Compound  Symmetry  Functional  Mean distance from the Li site to its 10 nearest neighbours [Å]
monoclinic ordered K0.5Li0.5HTe  Pm, No. 6  PBE  3.062